Computed values

| compound | system | functional | remark | log10 k_des (k_des in s⁻¹) for the gaseous product at 250 °C | log10 of the reaction probability per impingement at T = 250 °C |
|---|---|---|---|---|---|
| a-SiO₂ with a surface OH coverage of 4.1 per nm² | reaction Mo(CO)6 → Mo(CO)5* + CO at a full inhibitor layer of CF3COOH (bound by CF3COOH + OH* → C2O2F3* + H2O; 3.4 per nm²), less one molecule per cell,, 1.45 nm² periodic slab, gas held at 10 Pa | transition-state theory on r2SCAN+rVV10 | not checked against measurements; one patch of a glass that a learned potential made; the slab has a lower form; with estimated vibrations | 12.4 | -12.4 |